At the TASK level, stannite Cu2Se4SiZn shows a TASK-calculated energy separation between the lowest direct gap and the fundamental gap of 0.00 eV.